compound	space group	system	method	result
cubic Sr4P2Se	Fd-3m	at a temperature of 600 K	r2SCAN+rVV10	wavenumber below which vibrational modes carry 50% of the heat current 36 1/cm; wavenumber below which vibrational modes carry 90% of the heat current 101 1/cm
Sr4LaO(BO3)3	Cm	holes	r2SCAN + spin-orbit coupling	(S²σ/τ)_max at T = 300 K 8.2 ×10¹⁰ W/(m K² s); (S²σ/τ)_max at T = 600 K 7.8 ×10¹⁰ W/(m K² s); (S²σ/τ)_max at T = 900 K 7.5 ×10¹⁰ W/(m K² s)
hexagonal MnInO3	P63cm	at a temperature of 600 K	r2SCAN+U	intragrain lattice thermal conductivity along a for a grain size of 100 nm 2.3 W m-1 K-1; b-axis κ_ph within one 100 nm crystallite 2.3 W m-1 K-1; lattice thermal conductivity κ_L of an individual 100 nm crystallite along the c axis 3.0 W m-1 K-1
monoclinic HfZrTiNi2Pd2As4	Pm	-	HSE06 + spin-orbit coupling	Seebeck coefficient along the maximum-conductivity direction at zero doping and T = 300 K 8 uV/K; Seebeck coefficient along the maximum-conductivity direction at zero doping and T = 600 K 20 uV/K; Seebeck coefficient along the maximum-conductivity direction at zero doping and T = 900 K 29 uV/K; Seebeck coefficient S of the undoped material at 300 K along the axis of second-highest conductivity -10 uV/K; Seebeck coefficient S of the undoped material at 600 K along the axis of second-highest conductivity -36 uV/K; Seebeck coefficient S of the undoped material at 900 K along the axis of second-highest conductivity -55 uV/K